DFT results

compound & symmetry & theory & minimum optical phonon frequency ω$_{min}$ at the Γ point (imaginary modes negative) [cm^-1] \\
\hline
Ba3Ti2O7 & I4/mmm & rigid-ion Morse (force field) & 74.88 \\